First-principles data

At the r2SCAN meta-GGA level, an O atom (bonded to 1 In and 2 Ga; 2.71 Å from the defect) at an O vacancy holding one H (charge +1; as H on metal; the missing O was bonded to 1 In, 1 Ga and 2 Zn; nearest metals Zn at 1.6 Å, In at 2.2 Å, Zn at 2.6 Å, Ga at 3.1 Å and In at 3.4 Å) in non-crystalline InGaZnO4 formed by cooling at 270 kelvin per picosecond (remark: not checked against measurements; a learned potential made the glass; includes a lasting rearrangement of the glass; without the cell's charged background, about 0.2 eV higher per unit of positive charge; with the core hole its sign may differ) shows an initial-state O 1s binding-energy shift (relative to its element's mean in the defect-free film) of -0.14 eV and an initial-state O 1s binding-energy shift (relative to the same atom without the defect) of -0.54 eV.